Computed values

| formula | symmetry | system | theory | remark | result | experimental value |
|---|---|---|---|---|---|---|
| Pb$_2$Ba$_3$O$_7$ | I4/mmm, tetragonal | - | r2SCAN | - | bulk modulus 105 GPa | - |
| EuSr$_3$O$_4$ | Cmmm, orthorhombic | (201) facet | r2SCAN+rVV10 | - | workfunction 2.3 eV | - |
| Ru$_2$Y$_7$Te$_2$ | Imm2, orthorhombic | - | r2SCAN | - | maximum on-site magnetic moment 0.31 μB; saturation magnetic polarisation J$_s$ 0.07 T; unsigned degree of spin polarisation at E$_F$ 17 % | - |
| NiC8O2N6H12S2 | P21/c | - | a learned potential, on slabs that it relaxed and DFT didn't | - | mean surface energy γ of the equilibrium morphology (slabs relaxed by ML force field, not by DFT) 0.20 J/m2; area fraction of the dominant facet family in the Wulff shape (MLIP-relaxed slabs, no DFT relaxation) 37 %; flatness of the equilibrium crystal shape from slabs relaxed with a machine-learning potential rather than DFT 1.33; equilibrium crystal shape (ECS) elongation from MLFF-relaxed slabs without DFT relaxation 1.03; Wulff shape sphericity (MLIP-relaxed slabs, no DFT relaxation) 0.89 | - |
| In28Ga3SbO48 | P-1 | (11-1) surface | r2SCAN | - | γ$_{surf}$ 0.9 J/m2 | - |
| silver metaborate | Cc, monoclinic | As substitutional on O | r2SCAN, against HSE06's band edges | - | acceptor level position above E$_v$ 1.02 eV; depth of the defect's deepest level from the nearer band edge 1.02 eV; defect emission peak energy 1.20 eV; classical carrier capture barrier ΔE$_b$ 0.64 eV | - |
| Sc$_8$As$_3$Se$_4$ | C2/m, monoclinic | neutral Se vacancy | r2SCAN | - | ΔM$_{tot}$ per vacancy 0.00 μB | - |
| GaCd$_2$CuS$_4$ | Cm, monoclinic | - | r2SCAN | - | bulk modulus 64 GPa | - |
| NiCo$_3$Si$_8$ | Pm$\bar{3}$m, cubic | - | revTPSS | - | mean atomic volume 12 Å^3/atom | - |
| K$_2$N$_2$O$_5$ | P1, triclinic | - | r2SCAN | - | bulk modulus 15 GPa | - |
| Sn$_4$CaTe$_5$ | I4/mmm, tetragonal | temperature: 300, doping: 20 | r2SCAN with spin-orbit coupling | - | inertial (conductivity) effective mass at 300 K with 10²⁰ electrons/cm³ 0.24 mₑ; power factor S²σ at optimal electron doping at 300 K for a relaxation time of 10 fs 6.3 μW/(cm K²); (S²σ)_max for electron doping along the highest-PF axis (CRTA, τ = 10 fs, T = 300 K) 7.8 μW/(cm K²); conductivity effective mass at a hole concentration of 10²⁰ cm⁻³ and 300 K 0.14 mₑ; (S²σ)_max for hole doping (CRTA, τ = 10 fs, T = 300 K) 5.5 μW/(cm K²); peak thermoelectric power factor (PF) for holes along the most favourable axis at 300 K with a constant relaxation time of 10 fs 23.7 μW/(cm K²) | - |
| Zr2Co2Zn | Immm | (112) surface | RPBE | on (112), next to Co and Zr | dissociation barrier of adsorbed N$_2$ (RPBE) 0.63 eV; dissociative adsorption barrier of gas-phase N$_2$ (RPBE) 0.12 eV; DFT-RPBE energy of side-by-side N$_2$ dissociation products -2.03 eV | - |
| Ti$_5$Te$_4$ | I4/m, tetragonal | - | PBEsol | - | elastic shear modulus 45 GPa; modulus of elasticity in tension 113 GPa | - |
| uranium pentoxide | Pbam, orthorhombic | - | r2SCAN | - | volume expansion upon Li insertion 2.3 %; average lithium insertion voltage 2.05 V; average binding energy per Li atom in the voids 2.05 eV; incorporated Li content x (atoms/f.u.) 0.5; energy above competing phases after full Li insertion 50 meV atom⁻¹ | - |
| Ni$_5$GeSi | P4/mmm, tetragonal | - | r2SCAN | - | magnetic moment 0.0 μB/atom | - |
| Ga$_2$V$_4$CN | P$\bar{3}$m1, trigonal | - | r2SCAN | - | volumetric mass density 6.59 g cm⁻³; formation energy with respect to competing phases 5 meV atom⁻¹; cohesive energy 5.32 eV atom⁻¹; N(E$_F$) 0.56 per eV per atom | - |
| BiCsSiS$_4$ | P2$_1$/c, monoclinic | - | r2SCAN+rVV10 | - | volumetric mass density 4.24 g cm⁻³; formation energy with respect to competing phases -30 meV atom⁻¹; cohesive energy 3.87 eV atom⁻¹ | density = 4.225 g/cm³ (monoclinic, 153 K, from X-ray cell) |
| Zr$_2$Y$_3$N$_4$ | C2/m, monoclinic | - | r2SCAN | - | elastic shear modulus 111 GPa; modulus of elasticity in tension 270 GPa | - |
| InZnAgTe$_3$ | C222$_1$, orthorhombic | - | r2SCAN+rVV10 | - | elastic shear modulus 17 GPa; modulus of elasticity in tension 45 GPa | - |
| W$_2$HoLiO$_8$ | P2/c, monoclinic | - | HSE06 | 4f levels left out | theoretical smallest direct band-gap energy E$_g$,dir 5.21 eV; theoretical band-gap energy (incl. SOC) 5.04 eV | - |
| Cu8AuGa7O16 | P1 | - | r2SCAN | - | bulk modulus 80 GPa | - |
| MgScAlO4 | P2/m | (001) surface | r2SCAN+rVV10 | - | γ$_{surf}$ 0.8 J/m2 | - |
| AlGaCo$_2$ | P4/mmm, tetragonal | (103) facet | r2SCAN | - | γ$_{surf}$ 2.2 J/m2 | - |
| NiRhAs | P4/nmm | (111) surface | the study of adsorption in HSE06 (starting from r2SCAN's structures) | - | HSE06 adsorption energy of H -0.83 eV; HSE06 adsorption energy of CO -1.878 eV; HSE06 adsorption energy difference E$_{ads}$(H) − E$_{ads}$(CO) 1.05 eV | - |